First-principles data

HSE predicts that the (W_Hf + Hᵢ) complex in baddeleyite-type HfO₂ (charge 0, spin 1/2, about C1 symmetry, nucleus: W with 1 H at 1.64 Å and 7 O at 2.01 to 2.23 Å, part of the defect and with the most spin) (remark: transition-metal guests' couplings missed their lab check; much of the isotropic part may be the PAW potential's error; the PAW potential made test molecules' isotropic parts too large; the orbital term is left out, and may be large; the isotropic part lacks core polarization; in a test radical the isotropic part was over 25% off the all-electron value) has a ¹⁸³W hyperfine tensor principal value of smallest magnitude of -164 MHz, a ¹⁸³W A-tensor principal component with the second-largest absolute value of -199 MHz and a ¹⁸³W principal hyperfine coupling constant of largest magnitude of -280 MHz. HSE gives W_Hf in HfZrO₄ in Pc (polar orthorhombic phase, Hf and Zr in alternate (001) planes, charge +1, spin 1/2, about C1 symmetry, nucleus: W with 7 O at 1.93 to 2.21 Å, part of the defect and with the most spin) (remark: transition-metal guests' couplings missed their lab check; much of the isotropic part may be the PAW potential's error; the PAW potential made test molecules' isotropic parts too large; the orbital term is left out, and may be large; the isotropic part lacks core polarization; in a test radical the isotropic part was over 25% off the all-electron value) a ¹⁸³W hyperfine tensor principal value of smallest magnitude of -114 MHz, a ¹⁸³W A-tensor principal component with the second-largest absolute value of -169 MHz and a ¹⁸³W principal hyperfine coupling constant of largest magnitude of -243 MHz.